hybrid DFT (HSE06) run on Y3CoO (P4/mbm, tetragonal) finished: D(E) averaged from about 0.2 eV below to about 0.2 eV above E_F = 0.470 states/eV per atom